Simulation summary

Within DFT-PBEsol, Cu diffusion in bulk fcc Al (remark: the same calculation in r2SCAN missed its lab check) is found to have a relative energy of substitutional Cu, referenced to the most stable Cu state there of 0.00 eV and an energy of the Cu–vacancy complex on Al sites above the most stable Cu configuration there of 0.75 eV.
grain-boundary diffusion of Cu along the (10$\bar{1}$2)[1$\bar{2}$10] symmetric tilt boundary of hcp Ru was studied in RPBE (remark: the same calculation in r2SCAN missed its lab check), where its relative energy of substitutional Cu, referenced to the most stable Cu state there equals 0.00 eV, its energy of the Cu–vacancy complex on Ru sites above the most stable Cu configuration there equals 1.29 eV and its relative stability of the Cu interstitial/interstitialcy (energy above the lowest-energy Cu state there) equals 3.22 eV.